Calculated properties

Q: What does r2SCAN+rVV10 give for the reaction O-H* + Ge2H6 → O-GeH2(GeH3)* + H2 on SiOCH, modeled as methylated amorphous SiO2 with 2.8 Si-CH3 and 1.4 OH per nm² (1.45 nm² supercell) (remark: one patch of a glass that a learned potential made; the slab may have a lower form)?
A: The Ge–O bond length of the newly formed bond in the product is 1.79 Å.